diffusion Monte Carlo on cohesion (with LDA's fixed nodes, against r2SCAN) predicts that orthorhombic barium metasilicate (BaSiO3) in P2_12_12_1 has a change in cohesive energy on going from DFT to diffusion QMC of -0.02 eV/atom.
diffusion Monte Carlo on cohesion (with LDA's fixed nodes, against r2SCAN+rVV10) predicts that Mg2SeS in P-4m2 has a change in cohesive energy on going from DFT to diffusion QMC of -0.13 eV/atom.